Formula & Symmetry & Method & E_surf [J m-2] \\
\hline
(100)-oriented monoclinic Al2O15Ti7 surface & C2/m, No. 12 & r²SCAN & 1.1 \\
(2-1-16)-oriented rhombohedral F6PbZn surface & R-3, No. 148 & r²SCAN & 0.5 \\